Calculated properties

- Si(001)-(2×1):H surface, band of the Si-H stretch of SiH bonded to two Si (one mode per cell) at the reacting site after the step H* + H* → H2(g) (with both atoms from the first of two neighbouring top atoms that aren't dimerised (SiH-H and SiH-H); each site atom also has an outer H), slab model with a cell area of 2.4 nm²: GGA-PBEsol (remark: the product may have lower forms) mean bond length ⟨r⟩ of the stretching bonds 1.508 Å
- α-cristobalite SiO<sub>2</sub>(101) surface with 4.9 single silanol groups per nm², band of the C-C stretch of CH bonded to two C and Hf (mixed with the skeletal bend at HfH bonded to five C, N and O; the lower in wavenumber of 2 such; one mode per cell) at the reacting site after the step O-Hf(C5H5)(NMe2)2* → O-HfH(C5H5)(NMe2)* + MeN=CH2 (earlier: HfCp(NMe2)3 binds at O-H and loses NMe2 as HNMe2), slab model with a cell area of 1.6 nm²: rev-vdW-DF2 (remark: the product may have lower forms) mean bond length ⟨r⟩ of the stretching bonds 1.422 Å
- β-Si<sub>3</sub>N<sub>4</sub>(0001) surface terminated with 6.0 NH<sub>2</sub> and 6.0 NH per nm², band of the symmetric N-H stretch of hydrogen-bonded NH2 bonded to Si (the higher in wavenumber of 2 such; 2 modes per cell) at the reacting site after the step N-MoF5* + N2H4 → N-MoF4(NHNH2)* + HF (earlier: MoF6 binds at N-H and loses F as HF; one surface proton had also moved), slab model with a cell area of 1.5 nm²: GGA-PBEsol (remark: the product may have lower forms) mean bond length ⟨r⟩ of the stretching bonds 1.023 Å
- OH-terminated 4H-SiC(0001) (one OH per surface Si atom), band of the Si-C stretch of CH3 bonded to Si (mixed with the rock of CH3 bonded to Si; 2 modes per cell) at the reacting site after the step O-H* + SiMe3(NMe2) → O-SiMe3* + HNMe2, slab model with a cell area of 1.0 nm²: GGA-PBEsol (remark: an idealized termination; the product may have lower forms) mean bond length ⟨r⟩ of the stretching bonds 1.867 Å